First-principles data

[DFT (PBEsol)] FrCsAg2Te2 (space group P-3m1): m_e* = 0.06 m₀
[DFT (PBEsol)] cubic Cu3AuI4 (space group P-43m, no. 215): m_e* = 0.10 m₀
[HISS] InGaAl2Sb4 (space group I-4): m_e* = 0.16 m₀
[PBEsol+U] tetragonal BVO4 (space group I4_1/amd, no. 141): m_e* = 2.47 m₀
[DFT-LDA] trigonal Ba3HfZrTiO9 (space group P3m1, no. 156): m_e* = 0.64 m₀
[hybrid DFT (HSE06)] tetragonal CuHg2GaS4 (space group I-42m, no. 121): m_e* = 0.12 m₀
[DFT (r2SCAN)] cubic LiScRhSb (space group F-43m, no. 216): m_e* = 0.48 m₀
[DFT-LDA] YHBrI (space group P63mc): m_e* = 0.80 m₀
[DFT (r2SCAN)] tetragonal NaCa2BiO (space group P4/mmm, no. 123): m_e* = 0.18 m₀
[TM] orthorhombic HgMg3TeSe3 (space group Amm2, no. 38): m_e* = 0.14 m₀
[HSE06+D3(BJ)] monoclinic BiSb3S4TeSe (space group Cm, no. 8): m_e* = 0.66 m₀
[DFT (PBEsol)] tetragonal Sr4ZnO5 (space group I4/mmm, no. 139): m_e* = 0.41 m₀